Formula & Symmetry & Case & Theory & Remark & Result \\
\hline
orthorhombic Be$_{2}$PH & Cmcm & - & r²SCAN+rVV10 & - & volume 12 Å^3/atom \\
orthorhombic AlNOF$_{4}$ & Pbcm & - & r²SCAN+rVV10 & - & mass density 2.84 g cm⁻³; signed distance to the hull of all other phases (positive above) -26 meV per atom; crystal binding energy relative to isolated atoms 4.61 eV atom⁻¹ \\
rhombohedral InSnSe$_{3}$ & R-3 & - & hybrid DFT (HSE06) & - & computed band gap 0.7 eV \\
tetragonal MgAl$_{2}$SiP$_{4}$ & I-4 & temperature: 300 & DFT (r2SCAN) & - & κ$_{L}$ along the highest-κ direction at 300 K (r2SCAN, BTE) 46.52 W m⁻¹ K⁻¹; average LTC at 300 K excluding isotope scattering, from r2SCAN Boltzmann transport calculations 45.27 W m⁻¹ K⁻¹; proportion of heat-carrying phonon scattering due to four-phonon interactions in an r2SCAN BTE calculation at 300 K 6.6 %; MFP below which phonons contribute 50% of κ$_{lat}$ at 300 K (r²SCAN, BTE) 235.0 nm; κ$_{lat}$ along the a axis at 300 K from the phonon Boltzmann equation in r2SCAN 46.52 W m⁻¹ K⁻¹; component of the lattice thermal conductivity tensor along b at 300 K (DFT-r2SCAN, BTE) 46.52 W m⁻¹ K⁻¹ \\
hexagonal Sc$_{2}$H$_{2}$S & P6$_{3}$/mmc & - & DFT (r2SCAN) & - & ρ$_{ph}$(300 K) along the best-conducting direction (r2SCAN) 25.66 μΩ cm; resistivity anisotropy ρ$_{max}$/ρ$_{min}$ (r2SCAN) 1.26; ρ$_{ph}$(77 K) from Ziman's formula with r2SCAN 2.35 μΩ cm; r2SCAN relative temperature coefficient of the electron-phonon resistivity, d(ln ρ)/dT, at 300 K 0.415 % per K; Drude mean free time of electrons at 300 K from the r2SCAN functional 24.7 fs; Drude plasma frequency calculated with r2SCAN 2.68 eV \\
InGaSeS & R3m & - & HSE06+D3 & - & computed smallest valence-to-conduction band separation at the same k-point 1.69 eV; mass density 5.01 g cm⁻³; signed distance to the hull of all other phases (positive above) 42 meV per atom \\
tetragonal NaBa$_{2}$SrTi$_{2}$Ta$_{2}$O$_{12}$ & P-4m2 & - & G0W0@r²SCAN & - & quasiparticle band narrowing at the Fermi energy (G₀W₀ on top of r²SCAN) 9 %; occupied band width W$_{occ}$ (G0W0 starting from r²SCAN) 0.32 eV; G_0W_0(r²SCAN) QP spectral weight Z at the Fermi energy 0.55 \\
(Se6)(Te3Se3) & R3 & (11-20) surface & r²SCAN+rVV10 & - & surface energy σ 0.2 J/m2 \\
tetragonal Os$_{3}$GaAlGe$_{3}$ & P-4 & (001) slab & DFT (r2SCAN) & - & E$_{vac}$ − E$_{F}$ 4.6 eV \\
tetragonal scheelite bismuth vanadium tetraoxide & I4$_{1}$/a & (114) slab & r²SCAN+D4 & perhaps lowered by a distortion & surface energy σ 0.7 J/m2 \\
hexagonal Ni$_{3}$In$_{2}$Ga & P-6m2 & - & DFT (r2SCAN) & - & electrical resistivity at 300 K 8 μΩ cm \\
cubic Na$_{2}$PdH$_{6}$ & Fm-3m & - & hybrid DFT (HSE06) & - & computed band gap 3.8 eV \\
tetragonal NdZn$_{3}$Sn & I4mm & - & DFT (r2SCAN) & 4f moments left out & total magnetic moment per atom 0.0 μ_B/atom \\
cubic Au$_{3}$TaTe$_{4}$ & P-43m & temperature: 900, bands: hse06, carriers: electrons, doping: 19 & r²SCAN's bands fitted to HSE06's (with spin-orbit coupling) & - & input bandgap (HSE06+SOC) 1.65 eV \\
MgGeSb2 & I-42d & - & r²SCAN+rVV10 & - & volume 31 Å^3/atom \\
monoclinic Cu$_{2}$CdSnTe$_{3}$S & Cm & (001) slab & r²SCAN+rVV10 & - & surface energy σ 0.4 J/m2 \\